{"formula": "Sn2SSe", "sg": "Pmc2_1", "case": "2D sheet, 1-layer slab", "xc": "rev-vdW-DF2", "remark": "doubtful", "energy of cleavage [J m⁻²]": 0.50}
{"formula": "HfSiN2O", "sg": "P21", "case": "Ga substituting for Si, 1 in 6", "xc": "PBE", "remark": "doubtful: the moment doesn't fit the electron count, so bands are partly filled on this k-mesh", "net spin magnetisation per cell [μ_B]": 0.862, "largest atomic spin magnetic moment [μ_B]": 0.143}
{"formula": "Mo3Se2S4", "case": "2D sheet", "xc": "PBE", "IP [eV]": 5.69}
{"formula": "Na2CdCl4", "sg": "Pbam", "case": "(010) surface, 5.9 Å film", "xc": "PBE", "conduction band minimum below the vacuum level [eV]": 2.94}
{"formula": "YCo2B2", "sg": "I4/mmm", "case": "point defect Mn_Co, 1 in every 10 substituted", "xc": "MACE-MPA-0 (machine-learned potential)", "energy of substitution [eV]": 0.54}
{"formula": "YAl2N3", "sg": "Cmc2_1", "case": "(110)-oriented surface, thickness t = 5.0 Å", "xc": "HSE06@PBE", "IP [eV]": 4.22}
{"formula": "NaH", "sg": "I4/mmm", "case": "point defect Sr_Na, +1% biaxial strain in the (001) plane, 1/16 doping", "xc": "PBE", "remark": "doubtful", "net spin magnetisation per cell [μ_B]": 0.333, "largest atomic spin magnetic moment [μ_B]": 0.029}
{"formula": "InGaS2", "sg": "R3m", "case": "2D sheet, 1-layer slab", "xc": "PET-MAD-S 1.6 (machine-learned potential)", "remark": "doubtful: it includes the strain energy of another functional's geometry", "formation energy per atom [eV/atom]": -0.71}
{"formula": "Ru2GeSi", "sg": "P2_1", "xc": "PET-OMAD-S (machine-learned potential)", "arithmetic mean of the Voigt and Reuss shear moduli [GPa]": 84.20, "VRH Young's modulus [GPa]": 219.2}
{"formula": "Zr5C2N3", "sg": "R-3m", "case": "point defect Hf_Zr (site 3 of 3), 20% Hf substitution", "xc": "PBE", "density of states within about 0.4 eV of the Fermi energy [states/eV per atom]": 0.252}
{"formula": "SiGe", "sg": "Iba2", "case": "point defect Sn_Ge, 1 in every 16 substituted", "xc": "GFN1-xTB (tight binding)", "density of states within about 0.4 eV of the Fermi energy [states/eV per atom]": 0.169}
{"formula": "In2ScGaO6", "sg": "R3", "case": "neutral point defect V_Sc, supercell size: 40 atoms", "xc": "PBEsol", "net spin magnetisation per cell [μ_B]": 3, "largest atomic spin magnetic moment [μ_B]": 0.394}
{"formula": "rutile GeO2", "sg": "P4_2/mnm", "case": "(100)-oriented surface, thickness t = 11.1 Å", "xc": "PBE", "IP [eV]": 8.47}
{"formula": "InAl3As2Sb2", "sg": "Pmm2", "xc": "LDA", "V/N [A^3/atom]": 26.4}
{"formula": "Ga2S3", "sg": "Imm2", "case": "(100) surface, 12.6 Å film", "xc": "LDA", "conduction band minimum below the vacuum level [eV]": 4.33}
{"formula": "monoclinic ZrO2", "case": "(001)-oriented surface, thickness t = 10.4 Å", "xc": "RPBE", "conduction band minimum below the vacuum level [eV]": 3.01, "expt.": "ZrO2 (phase not stated): electron affinity = 2.5 eV"}